| Compound | Space group | Case | Method | Remark | Energy of substitution [eV] |
|---|---|---|---|---|---|
| Al2SiO5 | Pnnm | Ga substituting for Si, 1 in 4 | DFT-PBEsol | - | 5.46 |
| BiMg6Sn5 | C2/m | zinc-for-tin substitution (ZnSn) (site 3 of 3), site fraction 1/10 | BEEF-vdW | doubtful: it includes the strain energy of another functional's geometry | 0.13 |
| Cr2MnSe6Ti | R3 | zinc-for-chromium substitution (ZnCr) (site 1 of 2), site fraction 1/6 | SCAN+rVV10 | doubtful: it includes the strain energy of another functional's geometry | 1.16 |
| N8Sc5Y3 | Cm | sulfur-for-nitrogen substitution (SN) (site 4 of 8), site fraction 1/16 | DFT (r2SCAN) | - | 0.66 |
| Sc2SbTe | P4/mmm | S substituting for Te, 1 in 8 | vdW-DF3-opt2 | doubtful: it includes the strain energy of another functional's geometry | -1.58 |
| Mn4As6S3 | R3m | Si substituting for As (site 2 of 4), 1 in 12 | DFT-PBEsol | - | 0.11 |
| Al3As8Ga2In3 | Cm | tin-for-gallium substitution (SnGa) (site 1 of 2), site fraction 1/6 | DFT-PBEsol | doubtful | 0.84 |
| Mg5PtY | Cmcm | cadmium-for-magnesium substitution (CdMg) (10-fold site), site fraction 1/30 | DFT (LDA) | doubtful: it includes the strain energy of another functional's geometry | -0.32 |